First-principles data

Formula  Space group  System  expt.  Theory  Remark  Result
Pd2AuSn4  R-3m  (0001) surface, 9.2 Å film  -  optB86b-vdW  doubtful: it includes the strain energy of another functional's geometry  specific surface energy 0.98 J/m2
AgAlCuTi (110) surface  P4mm  film thickness 4.0 Å  -  r²SCAN  -  N(E) within ~0.2 eV of EF 1.011 states/eV per atom
HfInIr2  I4/mmm  -  -  r²SCAN  -  N(E) within ~0.4 eV of EF 0.202 states/eV per atom
BaOSZn  Pca21  neutral vacant S site, periodic cell with 32 atoms  undoped BaOSZn (orthorhombic): band gap = 3.9 eV  HSE06  -  calculated widest gap in the density of states around EF 2.200 eV; calculated HOMO-LUMO energy gap ΔEHL 2.200 eV
paramontroseite O2V  -  Pb-on-vanadium substitution, 12.5% Pb substitution  -  rMS-RPBEl  -  N(E) within ~0.4 eV of EF 0.211 states/eV per atom; spin polarization P close to the Fermi level 89.18 %; total magnetic moment per cell 5 Bohr magnetons; maximum local spin moment 1.230 Bohr magnetons
MgNi2Sc3 (101) surface  P4/mmm  film thickness 9.1 Å  -  r²SCAN  -  calculated electronic band gap 0.00 eV
La3P2S (11-20) surface  P-3m1  film thickness 10.5 Å  -  optB86b-vdW  -  work function Φ 2.99 eV
GeIrMg  P4/nmm  Mn-on-Ir substitution, 1-in-8 replacement  -  optPBE-vdW  -  N(E) within ~0.4 eV of EF 0.387 states/eV per atom; spin polarization P close to the Fermi level -0.23 %; total magnetic moment per cell 2.315 Bohr magnetons; maximum local spin moment 2.557 Bohr magnetons
MgMo2Ni2Rh  I4mm  -  -  PBEsol  -  E_f -0.11 eV per atom
ordered GaP0.2As0.4Sb0.4  I-4m2  neutral P antisite on the As site, periodic cell with 30 atoms  -  GW (G0W0@r2SCAN)  -  calculated widest gap in the density of states around EF 0.943 eV; calculated HOMO-LUMO energy gap ΔEHL 0.943 eV
ordered SrNa2Se0.5S1.5  Cm  -  -  BEEF-vdW  -  calculated electronic band gap 2.79 eV
IO6RhSr (11-20) surface  P312  film thickness 10.4 Å  -  HISS+SOC  doubtful: it includes the strain energy of another functional's geometry  specific surface energy 1.55 J/m2
AgCl6CoRb2  P-3m1  -  -  WC  -  lowest ω_opt(Γ) (< 0 if imaginary) 48.30 1/cm
C3Ta5Ti  R3  neutral vacant Ta site (site 2 of 3), 36-atom supercell, referenced to the pure elements  -  HSE06  doubtful: it includes the strain energy of another functional's geometry  defect formation energy 6.31 eV
V (001) surface  Fd-3m  film thickness 8.0 Å  V (bcc, Im-3m): mean surface energy = 2.5 J/m²  vdW-DF  doubtful: it includes the strain energy of another functional's geometry  specific surface energy 2.64 J/m2
AlB2 (11-20) surface  P6/mmm  film thickness 6.0 Å  -  r2SCAN+D3(BJ)  doubtful: it includes the strain energy of another functional's geometry  specific surface energy 2.54 J/m2